compound & case & method & remark & C_Q(¹⁷O) [MHz] & electric-field-gradient (EFG) asymmetry η \\
\hline
amorphous-phase InGaZnO$_{4}$ & O atom (bonded to 1 In and 2 Ga; 2.95 Å from the defect) at an O vacancy (charge 0; the missing O was bonded to 3 In and 1 Ga; nearest metals Ga at 1.8 Å, In at 2.0 Å, In at 2.3 Å, In at 2.6 Å and Ga at 3.6 Å) & r2SCAN & such values missed their lab check; a learned potential made the glass; it may ionize in a larger cell & 5.69 & 0.50 \\